formula	symmetry	case	functional	remark	directionally averaged hole effective mass (harmonic mean) [m₀]
alpha-Hg2MoO4	C2/c	sheet, 1 layer	r2SCAN+rVV10	-	0.806
ordered AlP0.6As0.4	Imm2, orthorhombic	-	rSCAN	-	0.324
Ti2N2O	Cmc21	-	r2SCAN	doubtful	1.826
ordered Ga0.8Al0.2P0.4As0.6	R3m, rhombohedral	-	PBEsol	-	0.158